{"formula": "KBaSb", "sg": "F-43m, #216", "case": "(110) face, 8.6 Å film", "xc": "DFT (r2SCAN)", "ionization potential [eV]": 3.07}